HfO2 in P42/nmc by HSE06 hybrid DFT -> calculated direct band gap 6.45 eV; vs lab value: HfO2 (phase not stated): smallest direct gap = 5.9 eV
Dy2Sc in P63/mmc by optB86b-vdW -> formation enthalpy 0.0 eV/atom
MoO(PO4) in Cc by r2SCAN+U (remark: without scattering by spins) -> a-axis lattice thermal conductivity κ_lat at 300 K (r2SCAN+U, phonon BTE) 6.99 W/m·K, b-axis κL at 300 K from the phonon BTE with r2SCAN+U 3.30 W/m·K, κL along c at 300 K (r2SCAN+U, phonon BTE) 6.11 W/m·K, maximum directional κL at 300 K from the r2SCAN+U phonon Boltzmann transport equation 7.27 W/m·K, average lattice thermal conductivity of the isotopically pure crystal at 300 K (BTE, r2SCAN+U) 5.15 W/m·K
MgRh2P in Cmcm by r2SCAN meta-GGA -> magnetic moment 0.0 μB/atom
MgBeTe2 in I-42d, temperature: 300, mass of: Mg, mass: 60.0 by Boltzmann equation in r2SCAN, with Mg's mass set to 60 -> relative coherence contribution to the lattice thermal conductivity at 300 K (BTE, r2SCAN, one element's mass changed) 1.00 %, 4-phonon to total scattering rate ratio τ_4ph⁻¹/τ_tot⁻¹ for heat-carrying modes with one element's mass rescaled (phonon BTE, r2SCAN, 300 K) 8.0 %, Λ50 at 300 K (phonon BTE, r2SCAN, mass of one element changed) 129.2 nm, BTE-calculated LTC along the a axis at 300 K using r2SCAN with one element assigned a different mass 10.89 W/m·K, r2SCAN lattice thermal conductivity κ_lat in the b direction at 300 K from the Boltzmann transport equation with one element's mass altered 10.89 W/m·K, phonon thermal conductivity in the c direction at 300 K from the BTE with r2SCAN force constants and one element assigned a different mass 9.35 W/m·K
Cu2CdGeTe3S in Cm by r2SCAN meta-GGA -> formation enthalpy -0.3 eV/atom
TlCa2IrO6 in C2/m by HSE06 hybrid DFT -> phonon mean free path at 50% cumulative lattice thermal conductivity at 300 K (BTE, HSE06) 10.7 nm, HSE06-BTE ratio of four-phonon to total scattering for heat-conducting modes at T = 300 K 12.6 %
MnV2O5 in Cmcm by r2SCAN meta-GGA -> formation enthalpy -2.5 eV/atom
MgHgCd2Se4 in I-42m, (102) surface by r2SCAN meta-GGA -> valence band maximum below the vacuum level 6.0 eV
Zr6C2N in P42/mnm, (110) surface by r2SCAN meta-GGA -> electron work function 3.3 eV
La6Al11TaO28 in C2 by r2SCAN meta-GGA -> calculated energy band gap 4.7 eV
Fe6AlGe in P4/mmm, (312) surface by r2SCAN meta-GGA -> specific surface energy 2.2 J/m2